DFT results

compound	symmetry	system	functional	frequency below which heat is carried in 100 nm grains (50%) [cm-1]	frequency below which heat is carried in 100 nm grains (90%) [cm-1]
monoclinic DyMoO₄F	P2₁/c, #14	T/K = 300	DFT-r2SCAN	55	350